{"formula": "Al-Y-Zr-O-N glass (cation ratio Al:Y:Zr = 57:33:10, N/(N+O) = 0.4)", "xc": "DFT (r2SCAN)", "remark": "a learned potential made the glass", "zero-frequency dielectric constant": 14.6}
{"formula": "indium gallium aluminum oxide glass (In0.79Ga0.13Al0.08O1.5)", "xc": "DFT (r2SCAN)", "remark": "a learned potential made the glass", "zero-frequency dielectric constant": 15.7}
{"formula": "HfBaOx glass (Hf:Ba = 68:32)", "xc": "DFT (r2SCAN)", "remark": "a learned potential made the glass", "zero-frequency dielectric constant": 16.9}
{"formula": "Si-Ba-O-N glass (cation ratio Si:Ba = 79:21, N/(N+O) = 0.64)", "xc": "DFT (r2SCAN)", "remark": "a learned potential made the glass", "zero-frequency dielectric constant": 10.3}
{"formula": "Si0.623B0.377:H glass (23 at.% H, mass density 2.258 g cm⁻³)", "xc": "DFT (r2SCAN)", "remark": "a learned potential made the glass", "zero-frequency dielectric constant": 16.9}
{"formula": "amorphous Nb64Ta30W6 oxide", "xc": "DFT (r2SCAN)", "remark": "a learned potential made the glass", "zero-frequency dielectric constant": 23.3}
{"formula": "Si-Ca-O-N glass (cation ratio Si:Ca = 76:24, N/(N+O) = 0.52)", "xc": "DFT (r2SCAN)", "remark": "a learned potential made the glass", "zero-frequency dielectric constant": 9.91}
{"formula": "HfAlOx glass (Hf:Al = 71:29)", "xc": "DFT (r2SCAN)", "remark": "a learned potential made the glass", "zero-frequency dielectric constant": 16.4}